DFT results

PBEsol predicts that A15 PbV$_3$ has a density of states within about 0.2 eV of the Fermi level of 1.498 states/eV per atom.

BLYP predicts that Ni$_7$Ti$_2$ in C2/m has a density of states within about 0.2 eV of the Fermi level of 0.972 states/eV per atom.

HSE06 predicts that Ga$_4$Cd$_3$NiCa$_2$ in P$\bar{4}$m2 (constrained to the Ca$_2$NiAu$_3$Ga$_4$ lattice) (remark: doubtful) has a density of states within about 0.2 eV of the Fermi level of 0.412 states/eV per atom.

HSE06 gives PtRh$_2$Sc$_3$ in P4/mmm ((001) plane strained biaxially by -3%, remaining dimensions unchanged) (remark: doubtful: the k-mesh, or the interpolation on it, may be too coarse) a density of states within about 0.2 eV of the Fermi level of 0.358 states/eV per atom, an energy relative to the unstrained cell of 37.32 meV/atom and a mean in-plane stress, positive in tension of -12.48 GPa.

OFR2 predicts that La3Zn4Si2 in P-62m has a density of states within about 0.2 eV of the Fermi level of 0.542 states/eV per atom.

HSE06 gives CrVTi$_3$N$_5$ in R3m ((0001) plane strained biaxially by +2%, remaining dimensions unchanged) a density of states within about 0.2 eV of the Fermi level of 0.213 states/eV per atom, a spin polarisation near the Fermi level of -28.82 % and a largest spin moment on one atom of 2.558 μB.

mBEEF gives Mo4CrMn3 in P4/mmm (+2% biaxial strain in the (001) plane) (remark: doubtful) a density of states within about 0.2 eV of the Fermi level of 0.914 states/eV per atom, a spin polarisation near the Fermi level of 37.41 % and a largest spin moment on one atom of 2.934 μB.

r²SCAN predicts that Mo2IrO6 in P-3m1 (remark: not the ground state) has a density of states within about 0.2 eV of the Fermi level of 0.157 states/eV per atom, a spin polarisation near the Fermi level of -10.86 % and a largest spin moment on one atom of 1.411 μB.

PBEsol gives TaRb$_2$Br$_6$ in Fm$\bar{3}$m (constrained to the K$_2$TaBr$_6$ lattice) a density of states within about 0.2 eV of the Fermi level of 0.875 states/eV per atom.

HSE06 predicts that Y$_5$N in R$\bar{3}$m ([1$\bar{1}$00] axis strained by -2.25%, remaining dimensions unchanged) has a density of states within about 0.2 eV of the Fermi level of 0.806 states/eV per atom, an energy relative to the unstrained cell of 5.037 meV/atom and a uniaxial stress, positive in tension of -2.750 GPa.

r²SCAN predicts that Al$_2$YLa in P4/mmm has a density of states within about 0.2 eV of the Fermi level of 0.335 states/eV per atom and a mean Fermi velocity of 5.258 10⁵ m/s.

PBEsol predicts that InZnPO in Pmc2$_1$ has a density of states within about 0.2 eV of the Fermi level of 0.081 states/eV per atom.